* the gas-phase reaction TiF(OMe)3 → TiF(OMe)2 + OMe: a collision-limit estimate on ωB97M-V//PBE0-D3(BJ) (remark: not checked against measurements; unsure, as CCSD(T) disagrees) common logarithm of an upper bound on the high-pressure-limit rate constant in s⁻¹ at 200 °C -21.6, common logarithm of an upper bound on the high-pressure-limit rate constant in s⁻¹ at 300 °C -14.3, common logarithm of an upper bound on the high-pressure-limit rate constant in s⁻¹ at 400 °C -9.2
* the gas-phase reaction TiCp2(NEt2)2 → TiCp2(NEt2) + NEt2: a collision-limit estimate on ωB97M-V//PBE0-D3(BJ) (remark: not checked against measurements) common logarithm of an upper bound on the high-pressure-limit rate constant in s⁻¹ at 200 °C 5.2, common logarithm of an upper bound on the high-pressure-limit rate constant in s⁻¹ at 300 °C 7.9, common logarithm of an upper bound on the high-pressure-limit rate constant in s⁻¹ at 400 °C 9.8
* gas-phase reaction Cu(OtBu) → Cu + OtBu: a collision-limit estimate on r²SCAN-D4//PBE0-D3(BJ) (remark: not checked against measurements) common logarithm of an upper bound on the high-pressure-limit rate constant in s⁻¹ at 200 °C -12.2, common logarithm of an upper bound on the high-pressure-limit rate constant in s⁻¹ at 300 °C -7.2, common logarithm of an upper bound on the high-pressure-limit rate constant in s⁻¹ at 400 °C -3.7
* gas-phase reaction WOCl4 → WOCl3 + Cl: a collision-limit estimate on CCSD(T)//PBE0-D3(BJ) (remark: not checked against measurements) common logarithm of an upper bound on the high-pressure-limit rate constant in s⁻¹ at 200 °C -12.2, common logarithm of an upper bound on the high-pressure-limit rate constant in s⁻¹ at 300 °C -7.0, common logarithm of an upper bound on the high-pressure-limit rate constant in s⁻¹ at 400 °C -3.3
* gas-phase reaction Ge(OEt)2 → Ge(OEt) + OEt: a collision-limit estimate on r²SCAN-D4//PBE0-D3(BJ) (remark: not checked against measurements) common logarithm of an upper bound on the high-pressure-limit rate constant in s⁻¹ at 200 °C -20.6, common logarithm of an upper bound on the high-pressure-limit rate constant in s⁻¹ at 300 °C -13.5, common logarithm of an upper bound on the high-pressure-limit rate constant in s⁻¹ at 400 °C -8.5
* gas-phase reaction HfCl2(OH)2 → HfCl(OH)2 + Cl: a collision-limit estimate on CCSD(T)//PBE0-D3(BJ) (remark: not checked against measurements) common logarithm of an upper bound on the high-pressure-limit rate constant in s⁻¹ at 200 °C -39.5, common logarithm of an upper bound on the high-pressure-limit rate constant in s⁻¹ at 300 °C -29.7, common logarithm of an upper bound on the high-pressure-limit rate constant in s⁻¹ at 400 °C -22.9
* gas-phase reaction TiF4(SMe2) → TiF4 + Me2S: a collision-limit estimate on PBE0-D3(BJ) (remark: not checked against measurements) common logarithm of an upper bound on the high-pressure-limit rate constant in s⁻¹ at 200 °C 11.7, common logarithm of an upper bound on the high-pressure-limit rate constant in s⁻¹ at 300 °C 12.7
* gas-phase reaction CoCp(C4H6) → CoCp + butadiene, C4H6: butadiene: a collision-limit estimate on ωB97M-V//PBE0-D3(BJ) (remark: not checked against measurements; unsure, as CCSD(T) disagrees) common logarithm of an upper bound on the high-pressure-limit rate constant in s⁻¹ at 200 °C -3.8, common logarithm of an upper bound on the high-pressure-limit rate constant in s⁻¹ at 300 °C 0.3, common logarithm of an upper bound on the high-pressure-limit rate constant in s⁻¹ at 400 °C 3.3
* the gas-phase reaction GeMe3(acac) → GeMe3 + acac, acac: acetylacetonato: a collision-limit estimate on ωB97M(2)//PBE0-D3(BJ) (remark: not checked against measurements) common logarithm of an upper bound on the high-pressure-limit rate constant in s⁻¹ at 200 °C -16.7, common logarithm of an upper bound on the high-pressure-limit rate constant in s⁻¹ at 300 °C -10.3, common logarithm of an upper bound on the high-pressure-limit rate constant in s⁻¹ at 400 °C -5.7
* gas-phase reaction SnH3(NEt2) → SnH2(NEt2) + H: a collision-limit estimate on ωB97M(2)//PBE0-D3(BJ) (remark: not checked against measurements) common logarithm of an upper bound on the high-pressure-limit rate constant in s⁻¹ at 200 °C -16.6, common logarithm of an upper bound on the high-pressure-limit rate constant in s⁻¹ at 300 °C -10.7, common logarithm of an upper bound on the high-pressure-limit rate constant in s⁻¹ at 400 °C -6.7
* gas-phase reaction LaCl3(py) → LaCl3 + pyridine, py: pyridine: a collision-limit estimate on CCSD(T)//PBE0-D3(BJ) (remark: not checked against measurements) common logarithm of an upper bound on the high-pressure-limit rate constant in s⁻¹ at 200 °C 3.0, common logarithm of an upper bound on the high-pressure-limit rate constant in s⁻¹ at 300 °C 5.7, common logarithm of an upper bound on the high-pressure-limit rate constant in s⁻¹ at 400 °C 7.6
* gas-phase reaction GeH2Et2 → GeHEt2 + H: a collision-limit estimate on ωB97M-V//PBE0-D3(BJ) (remark: not checked against measurements) common logarithm of an upper bound on the high-pressure-limit rate constant in s⁻¹ at 200 °C -21.9, common logarithm of an upper bound on the high-pressure-limit rate constant in s⁻¹ at 300 °C -15.1, common logarithm of an upper bound on the high-pressure-limit rate constant in s⁻¹ at 400 °C -10.3